Calculated properties

PBEsol on rescaled r²SCAN geometries run on copper (Fm-3m), Co-S complex formed by replacing two Cu atoms with one Co and one S, cell with 108 lattice sites, actual separation 4.39 Å, nominal site separation 4.37 Å, 2 mutual host neighbours (remark: the same calculation in r2SCAN missed its lab check on indium's pairs in Cu and Ag) finished: binding energy (positive if they attract) = 0.042 eV